First-principles data

| Compound | Space group | Method | Re ε_r at 633 nm wavelength | Im(ε) at 633 nm |
|---|---|---|---|---|
| orthorhombic Sc₄P₃S | #65 | r²SCAN | 8.2 | 7.9 |